Calculated properties

DFT (PBEsol) predicts that Cd3Al2O6 (R3m) has a mean atomic volume of 12.4 A^3/atom.